Computed values

We ran r2SCAN+rVV10 on Ta3In2Se6 (P-6m2) and found that its In 5s PDOS per atom integrated over occupied states is 1.6, its DOS-weighted average of E − E_F over occupied In 5s states is -4.18 eV, its In 5p PDOS per atom integrated over occupied states is 1.3, its Ta 5d PDOS per atom integrated over occupied states is 4.0, its DOS-weighted average of E − E_F over occupied Ta 5d states is -2.84 eV and its Se 4p PDOS per atom integrated over occupied states is 4.4.
When InYLa14 (P4/mmm) is calculated with DFT (r2SCAN), the In 5s PDOS per atom integrated over occupied states is 1.2, the DOS-weighted average of E − E_F over occupied In 5s states is -5.25 eV, the In 5p PDOS per atom integrated over occupied states is 2.1 and the DOS-weighted average of E − E_F over occupied In 5p states is -1.32 eV.